Al2ZnN (space group Cmcm) | DFT (PBEsol) | density of states within about 0.2 eV of the Fermi level 0.198 states/eV per atom
Y2ScInN4 (space group Pmmm), on the lattice of Y2ScGaN4 | Hartree-Fock | calculated smallest direct gap 8.972 eV
PuRh3 (space group Pm-3m), +3% biaxial strain in the (110) plane | HSE06 hybrid DFT (remark: doubtful: the cells may be in different spin or electronic states, so their differences needn't come from the stated change) | density of states within about 0.2 eV of the Fermi level 1.014 states/eV per atom | mean Fermi velocity 3.335 10⁵ m/s
HfTi5C4 (space group #156), at 8 GPa | OFR2 | volume 12.1 Å³ per atom
Ti4NbW3Cu4 (space group #2) | r2SCAN meta-GGA | energy of formation -0.11 eV per atom
Co3Sn2 (space group P4/mmm) | DFT (PBEsol) (remark: doubtful) | net moment 0.52 μB per atom
Ba4Hf3Se10 (space group #139) | r2SCAN meta-GGA | volume 29.6 Å³ per atom
Ni2Si (space group Pnma), -1.5% biaxial strain in the (100) plane | r2SCAN meta-GGA (remark: doubtful) | energy relative to the unstrained cell 4.684 meV/atom
Ti2Cu3 (space group #129) | DFT (PBEsol) | refractive index at 193 nm 1.043 | extinction coefficient at 193 nm 2.351
VNi7 (space group #187) | DFT (PBEsol) | energy of formation -0.10 eV per atom
Mg6CuGa2 (space group #189) | DFT (PBEsol) | density of states within about 0.2 eV of the Fermi level 0.378 states/eV per atom | shear modulus (Hill average) 27.39 GPa | Young's modulus (Hill average) 69.78 GPa | elastic constant C11 99.86 GPa | elastic constant C12 29.80 GPa | elastic constant C13 36.67 GPa
ZrSn2S6 (space group #162) | r2SCAN+rVV10 | volume 23.4 Å³ per atom
CdCu4In (space group #216) | PET-OMat-S (machine-learned potential) | energy of formation -0.01 eV per atom
Nb2B3 (space group #63) | r2SCAN meta-GGA | lattice constant a 3.307 Å | lattice constant b 19.50 Å | lattice constant c 3.126 Å | density 7.192 g/cm³ | mean distance to the nearest neighbour 2.049 Å
Sn3SSeTe (space group #44) | BLYP | volume 32.5 Å³ per atom
AlBi2Se4 (space group #166) | r2SCAN+rVV10 | energy of formation -0.45 eV per atom
MgP2 (space group #64) | SevenNet-l3i5 (machine-learned potential) | shear modulus (Hill average) 25.68 GPa | Young's modulus (Hill average) 67.47 GPa | Poisson's ratio (Hill average) 0.314 | longitudinal speed of sound in a polycrystal 6.139 km/s | transverse speed of sound in a polycrystal 3.200 km/s | elastic Debye temperature 399.2 K
WC-type TaN, -2.4% (10-10) biaxial strain | vdW-DF3-opt2 | density of states within about 0.2 eV of the Fermi level 0.035 states/eV per atom | energy relative to the unstrained cell 32.70 meV/atom | mean in-plane stress, positive in tension -21.05 GPa
MgMn2SSe2 (space group #44), in the MgZn2SSe2 lattice | MACE-MPA-0 (machine-learned potential) | bulk modulus 57 GPa
PbBi2S4 (space group #166), -2% (0001) biaxial strain | evGW@r2SCAN | calculated smallest direct gap 1.365 eV
CdZrO3 (space group #62), in the CaZrO3 lattice | HSE06 hybrid DFT | calculated band gap 4.08 eV
MgCu2HfTe4 (space group I-42m) | DFT (PBEsol) | hole mass (harmonic mean over directions) 0.851 m_e | shear modulus (Hill average) 11.10 GPa | Young's modulus (Hill average) 31.08 GPa | elastic constant C11 61.84 GPa | elastic constant C12 46.51 GPa
InGa6As7 (space group #160) | MACE-MPA-0 (machine-learned potential) | shear modulus (Hill average) 28.44 GPa | Young's modulus (Hill average) 73.57 GPa | elastic constant C11 105.2 GPa | elastic constant C12 39.25 GPa | elastic constant C13 31.80 GPa | elastic constant C33 117.9 GPa
Mg5Be2Se3Te4 (space group R3m) | HSE06 hybrid DFT | energy of formation -0.99 eV per atom